Computed values

crystal, symmetry, system, method, remark, result
cubic yttrium(III) oxide, -, "nickel substituting for yttrium (NiY), 6-fold O-coordinated Y site, mean distance 2.28 Å, total magnetic moment 2 μB for q = -1 and 1 μB for q = -2, metastable configuration for q = -2", r2SCAN + one-dimensional multiphonon theory with HSE06 coupling, "a real capture probably passes through an excited state; one vibration describes it poorly; from an extrapolated curve; other routes probably dominate; such values missed their lab check badly, and real capture can be far faster", electron capture cross section by direct multiphonon emission at 300 K for the defect in charge state -1 3.8e-24 cm²
interstitial H near the interface of amorphous HfO2 on monolayer WS2, -, "0.4 Å into the monolayer WS2 from interface 1, bonded to 1 O at charge +1, bonded to 1 Hf at charge -1", TASK, one site in one model; its depth differs with its charge; the same calculation in HSE06 missed its lab check, U_eff (q = 0) -3.29 eV
cyclo[CH₂CH₂CH₂CH₂CH]* on Pt(111), -, -, r2SCAN+rVV10//rev-vdW-DF2, the same calculation in rev-vdW-DF2 missed its lab check, formation energy w.r.t. CH₄(g) + H₂(g) 3.37 eV
Si(100)-(2×1):Br with one Br on each dimer atom, -, "etch step (*Si)2SiBr2 + Br(g) → (*Si)SiBr3 + *Si• (Br• breaking the Si-Si back bond; once the site has reacted with 1 Br2), lateral cell area of 1.18 nm²", RPBE//r2SCAN+rVV10, r2SCAN+rVV10 missed its lab check on barriers; includes the strain of a crowded layer; its electronic state is in doubt; one ligand starts as a bridge to another atom; other bonds change too; semilocal DFT tends to lower or remove radicals' barriers, reverse reaction barrier 1.39 eV
originally unterminated anatase TiO₂(001) in which 7.0 oxygen atoms per nm² have each been exchanged for 2 bromine, -, "removal of one surface atom as TiBr4(g), lateral cell area of 1.28 nm²", RPBE//r2SCAN+rVV10, "not checked against measurements; a rebuilt layer, which a real surface needn't reach; an upper bound; the starting surface has a lower form", "removal energy at the easiest site found, with any ligands taken from the surface -2.10 eV"
cubic indium monophosphide, F4̄3m, nitrogen interstitial (Nᵢ), DD-RSH-CAM, -, "d_min(N–P), q = +2 1.63 angstrom"
reaction of H₂O with Cd(OH)(SeH)(H₂O)₂ in water to give Cd(OH)₂(H₂O)₂ and SeH₂, -, "1 M undissociated species in pure water, implicit solvent only", DLPNO-CCSD(T)/CBS//B3LYP-D4 plus ωB97M-V/SMD solvation, checked against only a few measurements, Gibbs free energy change for the reaction at 25 °C 86.3 kJ mol⁻¹
adsorbed Hf(NH₂)F₄ on Hf/N-terminated HfN(100), -, -, rev-vdW-DF2, this method missed its lab check, "energy of formation from Hf(s), HF(g), NH₃(g) and H₂(g) -11.83 eV"
neutral Si–N hydrolysis of SiF₃-N(SiH₃)₂ (Si3N4 cluster model) in water, -, "alt. to lowest path found, associative mechanism, pure H₂O, 2 additional explicit H₂O", ωB97M-V/SMD//B3LYP-D4, this method missed its lab check; ωB97M-V's Si-N barriers are far below those from measured etch rates, Gibbs free energy of activation ΔG‡ at 25 °C for the greatest climb from the reactants or any previously reached minimum 42.9 kJ mol⁻¹
"Pca2₁ ZrO₂ with 6.25% Tb on cation sites, compensated by vacancies on 1.56% of O sites", -, "stress-free boundary conditions, one quasirandom Zr₃₀Tb₂O₆₃ simulation cell, whole-cell polarization switching that swaps polar and spacer layers", DFT (PBEsol), not checked against measurements, "ferroelectric switching barrier 20.8 meV per formula unit; ΔE(reversed − initial), same dopant site occupancy 6.9 meV per formula unit; c-axis spontaneous polarization, half the polarization change on switching 48.6 μC/cm²"
entrance-channel complex of the gas-phase Ta(CH₃)₃Cl₂ + N₂H₄ → Ta(NH₂NH)(CH₃)₃Cl + HCl protolysis, -, singlet spin state, PBE0-D3(BJ)//ωB97X-D3(BJ), not checked against measurements, 298 K enthalpy referenced to the isolated reactants -54.2 kJ mol⁻¹
"initially bare Al(100), after adsorbing 0.8 N per nm²", -, "reaction 1/2 N2(g) → N(surface), 1.27 nm² cell", rev-vdW-DF2//r2SCAN+rVV10, "r2SCAN+rVV10 missed its lab check; a rebuilt layer, which a real surface needn't reach", "cumulative average reaction energy up to this coverage, starting from zero -1.23 eV"
"HCl-dosed clean amorphous HfO₂, 7.5 HCl/nm²", -, "recoil ejection of H2O from the surface, H₂O kicked as a whole along the outward surface normal, no covalent bonds to the surface, O 0.14 Å below the highest atom, 1.19 nm² cell, 0 K", HSE06 on r2SCAN geometries, not checked against measurements; a learned potential made the glass, "E_removal (neutral H₂O to infinite separation, unrelaxed) 0.62 eV"
"Tl-substituted R3m InGaZnO₄ (Zn-site fraction 6.25%, dopant density 7.7×10²⁰ cm⁻³)", -, "crystal with separate Ga and Zn layers, neutral dopants in a periodic supercell, undoped r2SCAN lattice parameters, without SOC", LAK on r2SCAN geometries, not checked against measurements, Fermi energy above the conduction band edge for jellium doping of the pure host to the same electron density 0.973 eV
the gas-phase dissociation Nb(O)H(OiPr)2⁻ → NbO(OiPr)2⁻ + H, -, -, ωB97M-V//ωB97X-D3(BJ), not checked against measurements, D(0 K) 2.82 eV
amorphous InGaZnO_x (In/Ga/Zn molar ratio 2/1/3), -, "Zn atom (bonded to 3 O; to 4 O without the defect; 1.66 Å from the defect) at an O vacancy holding one H (charge -1; as H on metal; the missing O was bonded to 1 In, 1 Ga and 1 Zn; nearest metals Zn at 1.7 Å, Ga at 1.7 Å, In at 2.3 Å, In at 2.8 Å and Zn at 3.2 Å)", LAK on r2SCAN geometries, "such values missed their lab check; a learned potential made the glass; it may ionize in a larger cell; metals trap two of the electrons, and in HSE06 such forms are almost never as stable as charge +1; the sign means little, as η is near 1", ⁶⁷Zn C_Q 11.8 MHz